B$_2$NP (Pmn2$_1$) | RPA@r2SCAN | formation energy per atom -0.38 eV/atom
AuSn (P4/mmm) | rVV10 | formation energy per atom -0.05 eV/atom; vs expt.: AuSn (hexagonal, P63/mmc): formation enthalpy = -0.158 eV/atom (298 K)
Mg$_2$Pt$_9$Ru (P4/mmm) | PET-OMat-S (machine-learned potential) | formation energy per atom -0.38 eV/atom
TiSSe$_4$O$_{12}$ (P$\bar{1}$) | MACE-MPA-0 (machine-learned potential) | formation energy per atom -1.15 eV/atom